Within r²SCAN, PtPdNi2Si2 (space group P4mm) (-0.8% uniaxial strain along [001]) is found to have a mean ε_trans of 0.289 %.